DFT results

| crystal | symmetry | method | remark | energy of mixing from LuN and LaN in the Fm-3m structure [meV/atom] |
|---|---|---|---|---|
| Lu3LaN4 | Pm-3m, No. 221 | LDA | doubtful: the cell and its end members may not have kept one structure | 168.0 |